compound & symmetry & system & theory & remark & result \\
\hline
Zr4Ni7Ge6 & Im-3m & Ge-site Ga, on 1 of 12 sublattice sites & r²SCAN+SOC & - & density of states within about 0.4 eV of the Fermi level 0.749 states/eV per atom \\
Ti3TaC2 & P6_3/mmc & C-site P, on 1 of 16 sublattice sites & DFT-HSE06 & - & density of states within about 0.4 eV of the Fermi level 0.459 states/eV per atom \\
Sn5Ge9Si2 & Cm & neutral Sn vacancy (site 2 of 5), 48-atom cell, from the pure elements & DFT-HSE06 & doubtful: it includes the strain energy of another functional's geometry & defect formation energy 0.45 eV \\
Ba8RhPtAg2 & P2/m & - & r²SCAN+SOC & - & density of states within about 0.4 eV of the Fermi level 0.624 states/eV per atom \\
FeIr4ZnGa2 & P4/mmm & Ga-site Ge (site 1 of 2), on 1 of 8 sublattice sites & DFT-r2SCAN & doubtful: the average over energy may be far from the value at the Fermi level itself, and can even change the other way & density of states within about 0.4 eV of the Fermi level 0.217 states/eV per atom; spin polarisation near the Fermi level -5.38 % \\
ordered In0.125Ga0.875P & Amm2 & - & DFT-r2SCAN & - & calculated widest gap near the Fermi level 1.802 eV; calculated gap between filled and empty levels 1.802 eV \\
Sc5SiSe4 & I4/m & - & HSEsol & - & density of states within about 0.2 eV of the Fermi level 0.400 states/eV per atom \\
Mg5CuNi2O8 & P4/mmm & neutral Ni vacancy (site 1 of 2), 32-atom cell & DFT-PBEsol & - & density of states within about 0.4 eV of the Fermi level 0.215 states/eV per atom; spin polarisation near the Fermi level 0.97 %; net spin moment of the cell 3.24 μB; largest spin moment on one atom 1.374 μB \\
CrPO5 & Cc & neutral O vacancy (site 2 of 5), supercell size: 28 atoms, reference: pure elements & DFT-r2SCAN & doubtful & defect formation energy 2.73 eV \\
Ir2S3 & Pbcn & Ir-site Co, on 1 of 16 sublattice sites & HISS+SOC & - & calculated widest gap near the Fermi level 1.832 eV; calculated gap between filled and empty levels 1.832 eV \\
L12 TiAl3 & Pm-3m & - & vdW-DF2 & - & density of states within about 0.4 eV of the Fermi level 0.547 states/eV per atom \\
Ag2ZnSi2 & C2/m & - & PET-OMAD-S (machine-learned potential) & - & volume 17.4 Å³ per atom \\
BaTiV2O8 & P-3m1 & - & r²SCAN+D3(BJ) & doubtful & hole mass (harmonic mean over directions) 2.160 m_e \\
ordered In0.5Al0.25Ga0.25S0.25Se0.75 & Pm & - & r²SCAN+D3(BJ) & - & bulk modulus 28 GPa \\
ordered Zr0.5Ti0.5Se2 & P2/m & Se-site Cl (next to 1 Ti and 2 Zr), on 1 of 16 sublattice sites & r²SCAN+D3(BJ) & - & density of states within about 0.4 eV of the Fermi level 0.367 states/eV per atom \\
AgZnGaS3 & Cm & (010) surface plane, 9.5 Å thick layer & SevenNet-0 (machine-learned potential) & - & surface energy 0.31 J/m² \\
CaZrAsPO8 & Cm & - & MACE-MPA-0 (machine-learned potential) & - & transverse speed of sound in a polycrystal 3.258 km/s; elastic Debye temperature 442.1 K \\
Ba3InO & R-3m & - & DFT-r2SCAN & - & density of states within about 0.4 eV of the Fermi level 0.750 states/eV per atom \\
Y4Co2NiGa & Pmm2 & - & DFT-PBEsol & - & density of states within about 0.4 eV of the Fermi level 0.918 states/eV per atom; energy of mixing from Y4Co3Ga and Y4Ni3Ga in the Pmm2 structure 2.263 meV/atom \\
Co6PdNi & P3m1 & (11-20) surface plane, 5.0 Å thick layer & r²SCAN+rVV10 & doubtful & spin polarisation near the Fermi level -72.94 % \\
Ti4BiN2S & P-6m2 & (11-20) surface plane, 8.0 Å thick layer & DFT-HSE06 & doubtful: it includes the strain energy of another functional's geometry & surface energy 1.41 J/m² \\
chalcopyrite MgSiAs2 & - & Mg-site vanadium, on 1 of 10 sublattice sites & PBEsol+DMFT & - & largest lasting moment of a d shell in the paramagnet 2.965 μB; largest instantaneous moment of a d shell 3.139 μB \\
Hf5Te4 & I4/m & Hf-site Mo (12-fold site), on 1 of 15 sublattice sites & vdW-DF3-opt2 & - & density of states within about 0.4 eV of the Fermi level 0.523 states/eV per atom \\
MoPt2SiGe2 & Pmc21 & - & DFT-r2SCAN & - & volume 15.5 Å³ per atom \\